Simulation summary

According to transition-state theory on HSE06-D3(BJ)//r²SCAN+rVV10, the reaction GeH4 → GeH3* + H* (with the H going to the surface's O, opening one of the surface's Si-O bonds) on amorphous SiO2 with 4.1×10¹⁴ OH/cm² (surface cell area 1.45 nm², p = 10 Pa) (remark: r2SCAN+rVV10 missed its lab check on sticking probabilities; one patch of a glass that a learned potential made; the reference surface relaxed to a lower form; the slab has a lower form; with estimated vibrations) has a log10 of the first-order rate constant for reaction of the adsorbed species, in s⁻¹, at 250 °C of -10.7.
At the DFT (r2SCAN) level, an O atom (bonded to 1 In, 2 Ga and 1 Zn; 2.53 Å from the defect) at an O vacancy holding one H (charge +1; as H on metal; the missing O was bonded to 1 In and 2 Zn; nearest metals Zn at 1.8 Å, In at 2.2 Å, Zn at 2.3 Å, In at 2.8 Å and Ga at 3.1 Å) in a-InGaZnO4 model prepared by cooling at 270 K/ps (remark: not checked against measurements; a learned potential made the glass; includes a lasting rearrangement of the glass; without the cell's charged background, about 0.2 eV higher per unit of positive charge; with the core hole its sign may differ) shows an O 1s BE shift (initial state only) vs. mean O BE of the defect-free film of 0.12 eV and an initial-state contribution to the O 1s binding energy shift, referenced to the same atom with no defect present of -0.21 eV.